crystal	symmetry	case	method	remark	result	experimental value
H in Rh containing 2 ppm Pt at 150 °C and +1.5 GPa	-	-	PBE with harmonic transition-state theory and trapping	positive pressure is hydrostatic tension	apparent diffusivity (log10 of the value in m²/s) -11.94; log₁₀[Φ/(mol m⁻¹ s⁻¹ Pa^(−1/2))] -14.63	-
GaSb, doped with 10^19.65 cm⁻³ Zn, grown at 700 °C with anion share 0.73	-	-	our DFT code (r²SCAN)	in holes, at the solubility limit	log10 of the doping limit in cm⁻³ 20.81	-
ThTeS	Pnma	face: (2 1 0)	r²SCAN+rVV10	-	area-averaged γ of the equilibrium crystal shape (ECS) 0.83 J/m2; particle flatness (Wulff model) 1.01; Wulff shape elongation 1.11; formation energy of a 5-nanometer particle -1.800 eV atom⁻¹; area fraction of {210} facets in the Wulff shape 8 %	-
10^16 cm⁻³ Na-doped CuBr from growth at 350 °C and anion share 0.7	-	-	VASP (PBEsol with hybrid band edges)	-	log₁₀(p/cm⁻³) 16.05; acceptor ionization energy 0.238 eV; log₁₀(compensating charge density/cm⁻³) 20.02; common logarithm of the solubility per cubic centimeter 18.95; dopant chemical potential relative to saturation -0.364 eV	-
tetragonal LiTe₂O₄Cl	#123	-	r²SCAN+rVV10	-	E_form -1.29 eV atom⁻¹	-
naquite (iron monosilicide)	-	-	r2SCAN	-	E_form -0.28 eV atom⁻¹	formation enthalpy = -19.2 kcal/mol, or -0.416 eV/atom (FeSi type)
tetragonal HfNbS	#129	-	HSE06	-	theoretical band gap 0.00 eV	-
orthorhombic potassium metavanadate	#57	-	r2SCAN	-	E_form -2.54 eV atom⁻¹	formation enthalpy = -2.425 eV/atom (orthorhombic)
trigonal Na₄BaO₃	#162	-	r2SCAN	-	total magnetic moment per atom 0.00 Bohr magnetons per atom	-
tetragonal ThZnPN	#129	-	r2SCAN	-	total magnetic moment per atom 0.00 Bohr magnetons per atom	-
rhombohedral K₄MgCl₆	#167	-	r²SCAN+rVV10	-	E_form -2.30 eV atom⁻¹	-
K2PdP2	I41/amd	-	r²SCAN+rVV10	-	total magnetic moment per atom 0.00 Bohr magnetons per atom	-
Si: the Si(001) surface with 1 Cl, 1 Ge and 3 H added, structure 67f193	-	-	our DFT code (PBEsol)	-	energy relative to the starting structure 0.70 eV	-
(111) surface of copper after addition of 2 Cu and 1 Si (geometry 539894)	-	-	our DFT code (PBEsol)	-	energy relative to the starting structure 0.07 eV	-
monoclinic Rh₂Pt₃Ga	#12	-	r2SCAN	-	E_form -0.23 eV atom⁻¹	-
La2ScIn	Fm-3m	-	PBE	-	E_form -0.17 eV atom⁻¹	-
orthorhombic Th₂Co₂Tl	#59	-	r²SCAN+rVV10	-	total magnetic moment per atom 0.00 Bohr magnetons per atom	-
monoclinic MgPt₈Ag	#6	(001)-oriented surface	PBE	-	surface energy per unit area 1.20 J/m2	-
HfO2: monoclinic HfO2 with 1 C, 1 N and 1 H added, and 1 O removed, structure bf05fa	-	-	r2SCAN	-	energy relative to the starting structure -7.75 eV	-
orthorhombic RbNbB₂O₆	#31	-	r2SCAN	-	E_form -2.70 eV atom⁻¹	-
monoclinic MgWO₄·H₂O	#15	-	r2SCAN	-	atomic volume 12.1 Å3/atom	-
tetragonal TlNi₂S₂	#139	-	r2SCAN	-	maximum atomic magnetic moment μ_max 0.53 μB; net magnetization 0.00 T; magnitude of the spin polarization at the Fermi level 0.0 %; energetic preference for ferromagnetism over the lowest-lying alternative ordering -8 meV per magnetic atom	-
ZnIn2Te2O10	P42/mnm	-	r2SCAN	-	E_form -1.42 eV atom⁻¹	-
H|Ge1Si2|Br at −1% strain with 20×10¹² holes per cm²	-	-	our DFT code (LDA, rigid bands)	-	Stark shift of the band gap 49 meV; CET 1.70 nm	-